* CuH on the θ-CuAl₂(101) surface terminated by Al and Cu: rev-vdW-DF2 shortest bond from adsorbate Cu to surface Al 2.43 Å, shortest bond from adsorbate Cu to surface Cu 2.51 Å, shortest bond from adsorbate H to surface Al 1.78 Å, Cu-H bond length within the adsorbate 1.63 Å